{"compound": "aqueous [Ru(C2H6O7P2)(H2O)4]", "system": "octahedral, singlet, ligand bound by 2 phosphoryl O, protonated at alcohol O and phosphoryl O ×2; ligand, in any protonation state: 1-hydroxyethane-1,1-diphosphonate", "method": "ωB97M-V/SMD//B3LYP-D4 with no outer waters", "Wiberg bond index between Ru and the ligand's phosphoryl O": 0.32, "minimum Ru–water Wiberg bond order": 0.27, "Ru–H₂O Wiberg bond order (highest value)": 0.30}